With PET-OMat-S (machine-learned potential), we obtain for SnZr₅N₈ in F4̄3m a longitudinal sound velocity v_l (polycrystalline) of 7.044 km s⁻¹, a transverse wave speed c_T in a polycrystalline solid of 3.695 km s⁻¹ and a Debye characteristic temperature from elastic data of 513.5 K.